Computed values

At the DFT-r2SCAN level, an O atom (bonded to 3 In and 1 Zn; 3.64 Å from the defect) at an O vacancy (charge +2; the missing O was bonded to 2 In and 1 Zn; nearest metals Zn at 2.0 Å, In at 2.3 Å, In at 2.6 Å, Ga at 3.2 Å and Zn at 3.3 Å) in amorphous In-Ga-Zn oxide (In:Ga:Zn = 3:1:2) (remark: such values missed their lab check; a learned potential made the glass) shows an oxygen-17 quadrupolar coupling C_Q of -1.96 MHz and a quadrupole asymmetry parameter η of 0.42.

At the DFT-r2SCAN level, InP (F-43m) with Be on 6.25% of the In sites (1.2×10²¹ cm⁻³) (periodic array of neutral dopants, at the undoped r2SCAN+rVV10 lattice) (remark: not checked against measurements) shows an average linear lattice strain if the cell were allowed to relax of -0.993 %, a fractional lattice constant change divided by dopant number density of -8.10 Å³ and a calculated strain-only band gap change ΔEg on doping of 0.174 eV.

At the LC-ωPBE-D3(BJ)/SMD//B3LYP-D4 level, aqueous-phase Zr–O bond breaking by the HF₂⁻ anion in zirconium silicate modeled by the Zr(OH)₃-OSi(OH)₃ cluster (3 additional explicit water molecules, 1 M etchant, pathway in which the metal first binds the incoming group) (remark: this method missed its lab check; includes the metal's uptake of water; the metal may hold too few waters; forms with a further bridge, which can be much lower, were left out) shows a free energy of the pre-reaction complex with respect to the isolated reactants at 25 °C of -41.0 kJ mol⁻¹, a G_rel of the 1st TS (forming Zr–F bond, 25 °C, zero at separated reactants) of -8.7 kJ mol⁻¹, a free energy of intermediate 1 (bond not yet cleaved, new ligand other than water bound to the metal) at 25 °C with respect to the separated reactants of -78.9 kJ mol⁻¹, a Gibbs free energy of TS2 (Zr–F bond formation) relative to the separated reactants at 25 °C of -39.4 kJ mol⁻¹, a ΔG of the second intermediate vs. separated reactants (bond intact, new ligand other than H2O on the metal, 25 °C) of -100.6 kJ mol⁻¹ and a relative free energy of TS3 (2 H transfers, 25 °C, isolated reactants = 0) of -62.4 kJ mol⁻¹.

According to PBE0-D3(BJ) on r²SCAN+rVV10 geometries, one CO2 molecule in phosphosilicate glass with one P to eight Si (modelled as Si32P4O74) (at one cell's bottleneck, in a ring of 12 Si and 12 O atoms, centred 2.03 Å from the nearest atom of the undisturbed glass, closest contact C to O 2.42 Å) (remark: not checked against measurements; the glass is a bond-switching model) has a bottleneck energy of the easiest permeation path through the glass, relative to the permeant in vacuum of 0.62 eV and an overall diffusion barrier along the optimal minimum-energy path (MEP) through the glass, referenced to the lowest-energy site of 1.04 eV.